Crystal & Space group & Case & Functional & Remark & Wavenumber of the lowest-lying optical phonon at the Brillouin zone centre (negative if imaginary) [cm^-1] \\
\hline
Mo2ReSSe5 & Cm & -1.6% biaxial strain in the (001) plane & rVV10 & doubtful: the cell may not be fully relaxed & 56.18 \\
Sc$_{5}$InN$_{6}$ & P2/m, No. 10 & - & PBEsol & - & 125.4 \\